First-principles data

At the DFT (r2SCAN) level, cubic Co₂InSn [Fm3̄m, No. 225] shows a G-modulus of 61 GPa and an elastic modulus of 159 GPa.
At the HSE06+D3 level, monoclinic ordered AgAlTe₁.₅Se₀.₅ [C2, No. 5] shows a theoretical band gap Eg of 2.20 eV.